Compound, Space group, System, Method, Remark, Electron work function [eV]
BaPt2Sb2, "C2/m, no. 12", "(110) face, t_film = 4.8 Å", DFT-LDA, -, 3.12
TiRh5Ga4, P4/mmm, "(101) surface, 11.5 Å film", OFR2, -, 4.21
ThIrAl, "P-62m, no. 189", "(10-10) face, t_film = 6.2 Å", HSE, -, 2.75
EuCuOSe, "P4/nmm, no. 129", "(100) face, t_film = 3.9 Å", PBEsol+SOC, -, 5.00
Pt5Ni, "P-62m, no. 189", "(10-10) face, t_film = 8.1 Å", GGA-PBEsol, -, 5.38
Nb2Co2In, "P4/mbm, no. 127", "(100) face, t_film = 10.5 Å", r²SCAN+rVV10, -, 4.22
delafossite YCuO2, "R-3m, no. 166", "(10-10) face, t_film = 7.1 Å", DFT-LDA, -, 4.66
Hf2ZnIn, -, "(110) film, about 8 Å thick, with Mg for the outermost In", HISS+SOC, -, 4.01
La6GaSb2, -, "(10-10) surface slab, about 15 Å thick, orientation given in the ordered crystal's axes, with lutetium in place of the outermost lanthanum", r²SCAN, -, 2.97
Mg4YPt2, "P4_2/mnm, no. 136", "(001) face, t_film = 11.1 Å", vdW-DF, -, 3.31
TiPt2Zn2, "C2/m, no. 12", "(001) face, t_film = 13.3 Å", r²SCAN, -, 4.64
CoPS, "P2_1/c, no. 14", "(010) face, t_film = 8.0 Å", DFT-LDA, -, 5.00
La2PtPd2, "Immm, no. 71", "(001) face, t_film = 12.1 Å", r²SCAN+rVV10, -, 2.43
TaWS3Te, -, "Br substituting for Te in a sheet, 1 in 6", GGA-PBEsol, doubtful, 5.65
ordered Zr0.5Ti0.5Mn2, "P-3m1, no. 164", "(10-10) face, t_film = 8.3 Å", HSE, -, 3.54
Pd2Ni, "I4/mmm, no. 139", "(001) face, t_film = 16.3 Å", HSE, "doubtful: the cells may be in different spin or electronic states, so their differences needn't come from the stated change", 4.86